[PET-OMat-S+D3(BJ) (machine-learned potential)] RbTaSBr4 [C2]: polycrystalline shear modulus in the Voigt-Reuss-Hill approximation = 8.93 GPa, Hill Young's modulus E_H = 22.06 GPa, Hill-averaged Poisson ratio = 0.235, v_L (polycrystal) = 2.321 km/s, polycrystalline shear wave velocity = 1.366 km/s, Debye characteristic temperature from elastic data = 144.0 K
[AM05] MgCaSe₂ [R3̄m]: polycrystalline shear modulus in the Voigt-Reuss-Hill approximation = 37.14 GPa, Hill Young's modulus E_H = 91.46 GPa, stiffness matrix element C11 = 104.3 GPa, stiffness matrix element C12 = 31.88 GPa, stiffness matrix element C13 = 34.69 GPa
[PET-MAD-S 1.6 (machine-learned potential)] Ga₂Fr₂Sb₂O [C2/m]: polycrystalline shear modulus in the Voigt-Reuss-Hill approximation = 15.70 GPa, Hill Young's modulus E_H = 39.67 GPa, Hill-averaged Poisson ratio = 0.263, v_L (polycrystal) = 2.801 km/s, polycrystalline shear wave velocity = 1.588 km/s, Debye characteristic temperature from elastic data = 165.2 K
[DFT-PBEsol] BiAlCdTe [R3m]: polycrystalline shear modulus in the Voigt-Reuss-Hill approximation = 18.32 GPa, Hill Young's modulus E_H = 47.95 GPa, stiffness matrix element C11 = 69.17 GPa, stiffness matrix element C12 = 29.34 GPa, stiffness matrix element C13 = 25.42 GPa, stiffness matrix element C33 = 78.17 GPa